We ran GGA-PBEsol on monoclinic In2Sc3Y3N8 (space group P2/m, monoclinic) and found that its volume is 13 Å^3/atom.